Computed values

DFT (PBEsol) predicts that SrCoF6 (space group R-3m) (remark: doubtful) has an atomic volume of 12.0 Å³/atom.
DFT (PBEsol) gives intermetallic PdAuAl2 (space group No. 123) an atomic volume of 14.9 Å³/atom.
DFT-LDA gives the ruthenium telluride Ru3Te2 (space group No. 155) an atomic volume of 19.2 Å³/atom.
DFT (PBEsol) gives the strontium gold aluminum germanide Sr2Au3AlGe4 (space group No. 115) an atomic volume of 20.8 Å³/atom.
r2SCAN meta-GGA gives the manganese germanide Mn8Ge (space group No. 139) an atomic volume of 10.8 Å³/atom.
r2SCAN0 gives the magnesium yttrium hafnium oxide MgY2HfO6 (space group No. 148) an atomic volume of 12.2 Å³/atom.
r2SCAN meta-GGA predicts that ordered W0.75Mo0.25O3 (space group No. 25) (+1% biaxial strain in the (010) plane) has an atomic volume of 14.2 Å³/atom.
r2SCAN meta-GGA predicts that intermetallic Nb5VCoAg (space group No. 25) has an atomic volume of 16.4 Å³/atom.